Simulation summary

At the HSE06-D3(BJ) level, the band of the Si-O stretch of OH bonded to Si (mixed with the bend of OH bonded to Si; motion of the slab's own bonds; the lower in wavenumber of 2 such; one mode per cell) at the reacting site after the step O-HfCl3* + H2O2 → O-HfCl2(OOH)* + HCl (earlier: HfCl4 binds at O-H and loses Cl as HCl) on alpha-cristobalite SiO₂ (101) surface carrying 4.9 × 10¹⁴ single silanols/cm² (1.6 nm² cell) (remark: the product may have lower forms) shows a mean length of the stretching bonds of 1.622 Å.